Computed values

Task: estimate the PBEsol ΔSCF on r2SCAN+rVV10 geometries result for a surface Ru atom (bonded to 9 Ru, and to Br of the adsorbate; level with the adsorbate-free surface's top heavy atom; one of 3 alike) beside reacted HBr (split into Br (on Ru) and H (on Ru)) on adsorbate-free Ru (0001) facet (coverage 0.99 per nm²) (remark: other products may be lower).
Answer: Ru 3d5/2 XPS peak position on a Fermi-referenced binding-energy scale calibrated with one measured line 279.71 eV and Ru 3d5/2 relative binding energy (substrate line set to zero) -0.29 eV

Q: What does HSE06 on r2SCAN geometries give for an In atom (bonded to 6 O at 2.11 to 2.30 Å) in amorphous InGaZnO4 of low density (5.53 g/cm³) (defect-free, quenched sample 2) (remark: such values missed their lab check, which had only other elements; a learned potential made the glass)?
A: The ¹¹⁵In nuclear quadrupole coupling constant (C_Q) is -133 MHz.

Q: What does r2SCAN+rVV10 give for the reaction C4H7O2* + H2 → nPrCOOH + H* at a full inhibitor layer of butanoic acid (bound by nPrCOOH + NH2* → C4H7O2* + NH3; 4.3 per nm²) on amorphous Si3N4 with 4.3 NH2 and 4.3 NH per nm² (1.16 nm² cell) (remark: one patch of a glass that a learned potential made; the slab has a lower form)?
A: The transition-state Bader charge of the reacting Si atom is 3.13 e.

Task: estimate the transition-state theory on rev-vdW-DF2//r2SCAN+rVV10 result for the reaction BuSH → SBu* + H* (by S-H scission, opening one of the surface's Si-O bonds; BuSH = butanethiol) on methylated a-SiO2 (SiOCH model) with 2.8 Si-CH3 and 1.4 OH per nm² (1.45 nm² cell, gas at 10 Pa) (remark: this method missed its lab check on sticking probabilities; one patch of a glass that a learned potential made; the product can fall back, so it assumes a further step that takes 1 s; the slab may have a lower form).
Answer: log10 of the net turnover frequency in s⁻¹ at 150 °C, neglecting competing reactions -12.9, log10 of the net turnover frequency in s⁻¹ at 250 °C, neglecting competing reactions -13.1, log10 of the net turnover frequency in s⁻¹ at 350 °C, neglecting competing reactions -13.3 and log10 of the net turnover frequency in s⁻¹ at 450 °C, neglecting competing reactions -13.3

Task: estimate the DFT (LDA) result for perovskite SrTiO3 with 1 Mg for Ti and 2 Nb for Ti in 4 formula units (lowest arrangement found, stress-free, space group P1, pseudocubic axes a ≤ b ≤ c, single domain at 0 K and fixed strain) (remark: the same calculation in r2SCAN+rVV10 missed its lab check; functionals disagree on how polar it is; the cell is polar, so this may be a frozen ferroelectric's response; omits the quantum motion that keeps real SrTiO3 non-polar).
Answer: dielectric constant along a between fields of ±1 MV/cm 116, change in a-axis polarization from 0 to 1 MV/cm for the field polarity with the smaller response 10.03 μC/cm2, ESD at 1 MV/cm along a (stiffer bias polarity) 3.79 J/cm³, field-induced polarization along a at 1 MV/cm (softer sense) 10.32 μC/cm2 and a-axis stored energy density U at 1 MV/cm for the softer polarity 4.00 J/cm³

Q: What does a mean-field microkinetic model on r2SCAN+rVV10//rev-vdW-DF2 (worse than guessing on published processes) give for thermal atomic layer deposition of molybdenum on the Mo(321) surface using CpMo(CO)2NO followed by O3 and then H2 (doses: 10 Pa for 2 s then 100 Pa for 10 s then 100 Pa for 10 s, with 5 s purges) (remark: this model missed its lab check; every site acts as a step edge in the model; the model has no sink for the precursor's carbon, so any that stays limits growth; saturation is unsure, as dense layers rebuild the surface)?
A: The minimum ALD-window substrate temperature (50–400 °C scanned) is 375 °C.

Task: estimate the DFT (r2SCAN) result for interstitial B at the metastable form of the Σ5 (310)[001] symmetric tilt grain boundary in θ-CuAl2 (one solute atom per 0.91 nm²) (remark: not checked against measurements).
Answer: segregation energy at the most stable site, relative to an interstitial site in bulk CuAl2 (negative = favourable) -0.77 eV

Q: What does r2SCAN with HSE06 band edges give for a Ti-on-Hf substitution (TiHf) in monoclinic hafnium oxide [P21/c] (remark: this method missed its lab check on levels)?
A: The zero-phonon line (ZPL) for hole capture at q = -1 is 3.95 eV, the Franck–Condon relaxation energy on hole trapping by the -1 charge state is 0.80 eV, the mean phonon energy Eph for capture of a hole by the -1 charge state is 71 meV, the Huang–Rhys factor (lower bound) for hole capture in the -1 charge state is 11.2, the classical NMP hole-capture barrier (initial charge state -1) is 3.09 eV and the photoluminescence linewidth at 300 K for recombination of a valence-band hole with the defect in charge state -1 is 0.60 eV.

Task: estimate the DD-r2SCAN result for a B interstitial defect (B_i) in 4H-silicon carbide (net spin 0 μB at charge +1 and 1 μB at charge 0, in a metastable form at charge +1) (remark: one charge is never the lowest (negative U)).
Answer: ΔQ in the one-dimensional configuration coordinate diagram (+1/0) 1.12 amu^½ Å and maximum atomic displacement between charge states +1 and 0 0.22 Å

Q: What does PBE0-D3(BJ)//ωB97X-D3(BJ) give for the formation of the AlFBr⁺/Br⁻ ion pair in electron collisions with free AlFBr2 molecules (remark: not checked against measurements)?
A: The 0 K thermochemical threshold energy is 9.01 eV.

Q: What does DFT (r2SCAN) give for a Zn atom (neighbours O at 1.95, 1.96, 2.04 and 2.17 Å; nearest metal Zn at 2.84 Å; 1.99 Å from the defect) at an O vacancy (charge +2; the missing O was bonded to 1 In, 1 Ga and 1 Zn; nearest metals Zn at 2.0 Å, Ga at 2.5 Å, In at 2.5 Å, Zn at 3.2 Å and Ga at 3.6 Å) in In-Ga-Zn oxide (amorphous, 4:2:3 metal atomic ratio) (remark: such values missed their lab check; a learned potential made the glass)?
A: The C_Q (e²qQ/h) of ⁶⁷Zn is 33.3 MHz and the electric field gradient asymmetry parameter is 0.52.

Task: estimate the rev-vdW-DF2 result for Ti(N(CH3)2)2(HCl)(NH) adsorbed on N/Ti-terminated TiN(100).
Answer: smallest bond length between Ti of the adsorbate and N of the surface 1.99 Å, shortest adsorbate-surface Ti-Ti bond length 2.78 Å, smallest bond length between N of the adsorbate and Ti of the surface 2.06 Å, maximum Ti–N bond distance in the adsorbate 2.12 Å, maximum C–N bond distance in the adsorbate 1.47 Å and Ti-Cl bond length of the adsorbed species 2.81 Å

Q: What does rev-vdW-DF2//r2SCAN+rVV10 give for the reaction SH* → S* + H* (decomposition of an adsorbed fragment; the group's H moves to a surface Si atom that is two bonds from its site, and its S atom bonds to a surface Si atom that is two bonds from its site) at the two atoms of one dimer (Si-SH and Si-H) on Si(001)-(2×1), bare except at the reaction site (2.36 nm² cell) (remark: r2SCAN+rVV10 missed its lab check on barriers; a spin crossing wasn't calculated; its electronic state is in doubt)?
A: The reverse barrier height Eb,rev is 0.80 eV.

Q: What does transition-state theory on optB88-vdW//r2SCAN+rVV10 give for the reaction [C8H20NSi]* + HfCp(NMe2)3 → NMe2* + [C8H20NSi]Hf(C5H5)(NMe2)2* (HfCp(NMe2)3 = (cyclopentadienyl)tris(dimethylamido)hafnium) at a full inhibitor layer of butyl(dimethylamino)dimethylsilane (bound by SiMe2(nBu)(NMe2) → SiC8H20N* + ½ H2; 1.3 per nm²), less one molecule per cell, on bare Cu(111) (1.48 nm² cell, gas at 10 Pa) (remark: not checked against measurements; from a constrained structure, not a true saddle; with estimated vibrations)?
A: The log k (base 10, k in s⁻¹) for the surface reaction from the adsorbed state at 250 °C is -13.6.

Task: estimate the transition-state theory on rev-vdW-DF2//r2SCAN+rVV10 result for the reaction Ru(tmm)(CO)3 → C7H5O3Ru* + H* (by C-H scission; Ru(tmm)(CO)3 = tricarbonyl(trimethylenemethane)ruthenium) at a full inhibitor layer of ethanol (bound by EtOH → C2H5O* + ½ H2; 6.7 per nm²), less one molecule per cell, on bare (110) face of tungsten (1.48 nm² cell, gas at 10 Pa) (remark: not checked against measurements; assumes that the H is carried off; other bonds change too; the inhibitors move aside, over an unknown barrier; the reference layer relaxed to a lower form; with estimated vibrations).
Answer: log10 of the net turnover frequency in s⁻¹ at 150 °C, neglecting competing reactions -8.3, log10 of the net turnover frequency in s⁻¹ at 250 °C, neglecting competing reactions -7.4 and log10 of the net turnover frequency in s⁻¹ at 350 °C, neglecting competing reactions -6.7

Q: What does optB88-vdW//r2SCAN+rVV10 give for the reaction Ru(tmm)(CO)3 → Ru(tmm)(CO)2* + CO (Ru(tmm)(CO)3 = tricarbonyl(trimethylenemethane)ruthenium) at a full inhibitor layer of acetylacetone (enol) (bound by Hacac + OH* → C5H7O2* + H2O; 2.8 per nm²) on Cu2O(100) with a bridging OH density of 5.6 nm⁻², as a model of the native oxide on Cu (1.43 nm² cell) (remark: not checked against measurements)?
A: The energy change of reaction from isolated reactants to adsorbed products is 2.32 eV and the reaction energy from the separated reactants to the separated products is 2.34 eV.

Task: estimate the DD-PBE0 on HSE06 geometries result for a Cu-on-Si substitution (CuSi) in sinoite (disilicon dinitride oxide) (charge 0, spin 3/2, about C1 symmetry, nucleus: Si with 1 O at 1.62 Å and 3 N at 1.71 to 1.73 Å, 3.16 Å from the atom with the most spin) (remark: the isotropic part lacks core polarization).
Answer: Si-29 contact hyperfine constant 7.26 MHz and ²⁹Si anisotropic HFCC A_aniso (A∥ = A_iso + 2A_aniso) -0.34 MHz

Task: estimate the optB86b-vdW on r2SCAN geometries result for Ru on N's site in Mo2N [I41/amd] (remark: not checked against measurements; the host's order may not be its lowest; the perfect host can distort, which makes this less sure).
Answer: defect formation energy of dissolved Ru, chemical potentials set by bulk Ru and N2 6.34 eV